Calculated properties

Ti(N(CH3)2)3* on Al-terminated Al3Ti(110) | rev-vdW-DF2 | shortest titanium-titanium bond from adsorbate to surface: 2.87 Å | nearest-neighbour Ti_ads–Al_surf distance: 2.89 Å | nearest-neighbour N_ads–Al_surf distance: 2.01 Å | maximum Ti–N bond distance in the adsorbate: 2.14 Å | maximum C–N bond distance in the adsorbate: 1.48 Å